Calculations on FeSeO4 (iron(II) selenate) in Cmcm with PBEsol (remark: not the ground state; doubtful) yield a computed band gap of 0.00 eV.

Calculations on ordered ZrS1.25Se0.75 in P3m1 with HSE06 yield a computed band gap of 0.69 eV.

With PW91, we obtain for SiO2 in Fd-3m (+2% biaxial strain in the (110) plane, other dimensions held) a computed band gap of 5.24 eV. In the lab, unstrained SiO2 (phase not stated) shows a band gap of 9.0 eV (300 K).

With PBE+D3(BJ), we obtain for AuCuSn2 in Pnnm (+3% biaxial strain in the (100) plane) a computed band gap of 0.00 eV.